DFT results

Calculations on the gas-phase ion-pair formation e⁻ + InEt2 → InEt⁺ + C2H5⁻ + e⁻ with r2SCAN-D4//ωB97X-D3(BJ) (remark: not checked against measurements) yield a thermochemical threshold at 0 K of 8.11 eV.
Calculations on the fluorine–fluorine complex (F(O)–F(i)) in monoclinic hafnia (P21/c) (charge 0, on the O site with 3 Hf at 2.04 to 2.14 Å, atom: F with 3 Hf at 2.19 to 2.32 Å, 1 F at 2.21 Å and 5 O at 2.37 to 2.60 Å, part of the defect) with r2SCAN yield a ground-state Bader charge of F of -0.79 e.
Calculations on CCHCH2CHCCH2CH2CHO on Ru(0001) with rev-vdW-DF2 (remark: this method missed its lab check) yield a formation energy taking CH4(g), H2O(g) and H2(g) as reference states of 6.47 eV.
With detailed balance with unit sticking on r2SCAN+rVV10//rev-vdW-DF2, we obtain for the Ir(C2H4)2(acac)/Ir(211) adsorption system (acac: acetylacetonate) (remark: the same calculation in rev-vdW-DF2 missed its lab check on binding energies) a lg(k_des/s⁻¹) at T = 200 °C of -21.9, a lg(k_des/s⁻¹) at T = 300 °C of -14.5 and a lg(k_des/s⁻¹) at T = 400 °C of -9.4.